HISS run on interstitial H near the interface of SiO2 on the polar faces of 4H-SiC (model 3), 1.2 Å into the amorphous SiO2 from interface 1, the Si face, (0001), of 4H-SiC against SiO2, bonded to 1 C at charge +1, bonded to 1 Si at charge -1 (remark: one site in one model; the same calculation in HSE06 missed its lab check) finished: (+1/0) charge transition level above the VBM of 4H-SiC = 2.05 eV, (0/-1) charge transition level above the VBM of 4H-SiC = 3.16 eV
HISS run on V_O–2H complex near the Al2O3/4H-SiC(0001) interface, 0.8 Å into the amorphous Al2O3 from interface 1, the Si face, (0001), of 4H-SiC against Al2O3 (remark: one site in one model; the passivant doesn't stay bonded at the defect; the same calculation in HSE06 missed its lab check) finished: (+4/+2) charge transition level above the VBM of 4H-SiC = 0.25 eV